DFT results

At the r2SCAN+rVV10 level, C21H14F2O2 (P-1) shows a C–H nearest-neighbor distance of 1.08 angstrom, a C–O nearest-neighbor distance of 1.24 angstrom, a C–F nearest-neighbor distance of 1.34 angstrom and a shortest C–C distance of 1.35 angstrom.

At the r²SCAN level, FeMo6Se8 (P1) shows an average volume per atom of 21.3 Å^3/atom.

At the r2SCAN+rVV10 level, Cs₆H₅F (C2/m) shows an E_form of -0.73 eV atom⁻¹.

According to r2SCAN+rVV10, C₁₈H₁₄N₄O₆Zn (P-1) has an elastic stiffness constant C24 of -3.3 GPa, an elastic stiffness constant C25 of -4.1 GPa, an elastic stiffness constant C26 of 8.6 GPa, an elastic stiffness constant C34 of -16.4 GPa, an elastic stiffness constant C35 of -5.9 GPa and an elastic stiffness constant C36 of 6.6 GPa.

According to r2SCAN+rVV10, La₆In₂ON (Fm-3m) has an avg. Bader charge (La) of 1.18 e, an avg. Bader charge (In) of -1.87 e, an avg. Bader charge (O) of -1.48 e and an avg. Bader charge (N) of -1.87 e.

At the r²SCAN level, the 193Ir Mössbauer effect in Mg₂Ir₂B (Cmmm) shows an Ir isomer shift relative to Ir metal of 0.02 mm/s.

At the r²SCAN level, Ca5Bi (Cmmm) shows a CIE L* of 75, a CIE 1976 a* coordinate of 0.00, a CIELAB yellow-blue coordinate b* of 7 and a chroma in the CIE L*a*b* colour space of 7.

At the r²SCAN level, ScPtAg (Cmcm) shows a compression modulus of 123 GPa.

According to r²SCAN, Rh₈Pt₃ (C2/m) has an ε″ (interband, 3 eV) of 15 and an ε″ (interband, 5 eV) of 3.9.

At the r²SCAN level, Ca₈Pd₃Au₂ (Cmmm) shows a bare Drude plasma energy of 3.09 eV, a smallest eigenvalue of the unscreened plasma frequency tensor of 2.93 eV, a lowest volume plasmon energy E_p of 4.26 eV, a spectral width of the transmission window above the plasmon of 0.00 eV, a Q_LSP (−ε′/ε″) at 633 nm of 1.0 and a solar absorptance at zero transmittance of 35 %.

At the r²SCAN level, Ti₂RhGa₂ (P4/mbm) shows a CIE L* of 79, a CIE 1976 a* coordinate of 1, a CIELAB yellow-blue coordinate b* of 1 and a chroma in the CIE L*a*b* colour space of 2.

At the r2SCAN+rVV10 level, C₅H₆Cl₃GeN (P2₁/c) shows a Ge 4p PDOS per atom integrated over occupied states of 1.4, an occupied Ge 4p band center relative to the valence band maximum of -2.67 eV, a C 2p PDOS per atom integrated over occupied states of 2.8, an occupied C 2p band center relative to the valence band maximum of -5.60 eV, a Cl 3p PDOS per atom integrated over occupied states of 5.5 and an occupied Cl 3p band center relative to the valence band maximum of -2.26 eV.

According to r²SCAN, Ni₄PdAlAs (P4/mmm) has an As 4s PDOS per atom integrated over occupied states of 1.6, a normalized first moment of the occupied As 4s projected density of states about E_F of -12.91 eV, an As 4p PDOS per atom integrated over occupied states of 3.8 and a normalized first moment of the occupied As 4p projected density of states about E_F of -5.32 eV.

At the r2SCAN + SOC level, Rb₂Sn₂(NH₃) (P2₁/c) shows a spin splitting ΔE_VB of 0.00 meV, a VB spin-splitting coefficient α of 0.00 eV Å, a magnitude of the conduction-band spin splitting of 0.00 meV and a spin-splitting coefficient α_CB of 0.00 eV Å.

At the r2SCAN+rVV10 level, Rb₆Au₂OF (R-3m) shows a main component V_zz of the EFG tensor at F of -0.75 ×10²¹ V/m² and a (V_xx − V_yy)/V_zz at the F site of 0.00.

According to r2SCAN+rVV10 shifted to the HSE06 gap, Ba2SiP4 (Pnma) has a calculated absorption onset energy minus bandgap of 0.23 eV, a photon energy hν at the 10 per micron onset of direct absorption of 2.28 eV, a 589 nm absorption coefficient due to k-conserving transitions of 4.1 per μm and a maximum theoretical PV efficiency for a 0.5-micrometer-thick absorber (direct absorption only) of 20.3 %.

According to r²SCAN, SrNi₃B (Imma) has an average atomic basin volume of strontium from Bader analysis of 17.8 Å³, an average atomic basin volume of nickel from Bader analysis of 15.3 Å³ and an average atomic basin volume of boron from Bader analysis of 9.4 Å³.

At the r²SCAN level, SmRhZn (Pnma) shows a D(E_F) of 0.46 per eV per atom.

At the r2SCAN+rVV10 level, Sr₃Mg₂Sb₄ (C2/m) shows a D(E_F) of 0.11 per eV per atom.

At the r2SCAN+rVV10 level, C₂H₈NBr (P2₁/m) shows an energy spacing of the two uppermost valence bands of 0.00 eV.

At the r²SCAN level, Ta₃Cr₃N (Fd-3m) shows an elastic stiffness constant C11 of 462 GPa, an elastic stiffness constant C12 of 154 GPa and an elastic stiffness constant C44 of 133 GPa.

According to r2SCAN+rVV10, Fr₂YCuCl₆ (Fm-3m) has a position of the highest-frequency peak in the chlorine NQR spectrum of 6.76 MHz.

According to r²SCAN, Sr₆Bi₂Ga₁₂O₂₇ (R3) has an elastic stiffness constant C11 of 131 GPa, an elastic stiffness constant C12 of 54.0 GPa, an elastic stiffness constant C13 of 59.8 GPa, an elastic stiffness constant C33 of 132 GPa, an elastic stiffness constant C44 of 43.1 GPa and an elastic stiffness constant C14 of 4.5 GPa.

According to r2SCAN shifted to the HSE06 gap, Li₅TaO₅ (C2/m) has a static index of refraction (electronic only) of 1.82, an electronic part of the relative permittivity (ε_el) of 3.32, a refractive index at 589 nm of 1.85, an optical birefringence (λ → ∞) of 0.031, a birefringence at a wavelength of 589 nm of 0.032 and an Abbe number (ν_d) of 37.

According to r2SCAN+U, Mo₄O₁₁ (P1) has a Mo–O nearest-neighbor distance of 1.74 angstrom.

According to r²SCAN, Cs₂TiOF₄ (Cmcm) has an avg. Bader charge (Cs) of 0.92 e, an avg. Bader charge (Ti) of 2.32 e, an avg. Bader charge (O) of -1.06 e and an avg. Bader charge (F) of -0.78 e.

At the r2SCAN+rVV10 level, Ca4SbI5 (C2/m) shows a distance to the convex hull of 6 meV per atom, an E_coh per atom of 3.61 eV atom⁻¹, a ρ_calc of 4.02 g/cm3 and a SOC-corrected formation energy of -1.700 eV atom⁻¹.

According to r²SCAN, Li₄Ba₃As₄ (Immm) has an elastic stiffness constant C11 of 84.8 GPa, an elastic stiffness constant C12 of 26.9 GPa, an elastic stiffness constant C13 of 29.4 GPa, an elastic stiffness constant C22 of 69.1 GPa, an elastic stiffness constant C23 of 9.6 GPa and an elastic stiffness constant C33 of 75.3 GPa.

According to r2SCAN+rVV10, Tl₂Pb₃Br₈ (C2/m) has an E_form of -0.97 eV atom⁻¹.

At the r2SCAN+rVV10 shifted to the HSE06 gap level, C₁₂H₁₂N₆O₈ (P2₁/c) shows a RI at 589 nm (vibration direction 45° from a) of 1.56, a principal refractive index at 589 nm (axis inclined 36° to c) of 1.93 and a refractive index at 589 nm for light polarized along b of 2.04.

According to r²SCAN, NiAl (R-3) has an avg. Bader charge (Ni) of -1.86 e and an avg. Bader charge (Al) of 1.86 e.

According to HSE06, K2Te3 (Pnma) has a calculated electronic band gap of 1.26 eV.